According to r2SCAN, copper diffusing by the vacancy mechanism in Ni2Al3 (P-3m1, No. 164) (replacing aluminum, with an aluminum-site vacancy as its partner) (remark: this method missed its lab check) has an activation energy for diffusion with a frozen-in vacancy concentration of 1.05 eV.

According to RPBE on r2SCAN geometries, Pd migration by the vacancy mechanism in RhAl (Pm-3m) (on Rh's site, paired with a vacancy of Rh) (remark: the same calculation in r2SCAN missed its lab check; an upper bound) has an activation energy for diffusion with a frozen-in vacancy concentration of 3.01 eV.

At the r2SCAN level, chromium diffusing by the vacancy mechanism in NbB2 (P6/mmm, No. 191) (replacing niobium, with a niobium-site vacancy as its partner) (remark: this method missed its lab check; the ideal crystal is unstable in this method) shows an activation energy for diffusion with a frozen-in vacancy concentration of 5.42 eV.

At the RPBE on r2SCAN geometries level, germanium diffusing by the vacancy mechanism in IrSi (Pnma, No. 62) (Si-site species + V_Si pair, cell setting with b < a < c) (remark: the same calculation in r2SCAN missed its lab check) shows an activation energy for diffusion with a frozen-in vacancy concentration of 1.13 eV.

At the optB86b-vdW on r2SCAN geometries level, Zn migration by the vacancy mechanism in RuTi (Pm-3m) (on Ti's site, paired with a vacancy of Ti) (remark: the same calculation in r2SCAN missed its lab check; may not be converged with the cell's size; an upper bound) shows an activation energy for diffusion with a frozen-in vacancy concentration of 2.97 eV.

According to r2SCAN, Re migration by the vacancy mechanism in TiSi2 (Cmcm) (on Ti's site, paired with a vacancy of Ti, axes a < c < b) (remark: this method missed its lab check; an upper bound) has an activation energy for diffusion with a frozen-in vacancy concentration of 4.58 eV.

At the r2SCAN level, platinum diffusing by the vacancy mechanism in Ru2Al3 (I4/mmm, No. 139) (starting from Pt_Al + V_Al, lowest-energy pair with Pt moved to the Ru site) (remark: this method missed its lab check; an upper bound) shows an activation energy for diffusion with a frozen-in vacancy concentration of 0.76 eV.